Simulation summary

BaPbHf<sub>2</sub>O<sub>6</sub> in I-42m / HSE06@PBE / theoretical lowest direct band-gap energy E<sub>dir</sub> 4.777 eV
CuAu-ordered Ga<sub>0.5</sub>In<sub>0.5</sub>P, +0.8% biaxial strain in the (001) plane / GGA-PBEsol / theoretical lowest direct band-gap energy E<sub>dir</sub> 0.875 eV [lab value: unstrained Ga0.5In0.5P (alloy, F-43m): band gap 1.9 eV (298 K, direct, random alloy (disordered Ga/In))]